* a-In-Sn-Zn-O (In:Sn:Zn = 4:1:1) containing an H_i defect: HISS (remark: a learned potential made the glass; not checked against measurements; some of its traps are shallow in r2SCAN, and may ionise in a larger cell) standard deviation over sites of the energy as a hydroxyl beside two trapped electrons less that as a hydride (charge -1) 0.60 eV
* a-In-Si-O (In:Si = 14:1) containing an H_i defect: r2SCAN (remark: a learned potential made the glass; not checked against measurements; some of its traps are shallow in r2SCAN, and may ionise in a larger cell) standard deviation over sites of the energy as a hydroxyl beside two trapped electrons less that as a hydride (charge -1) 0.32 eV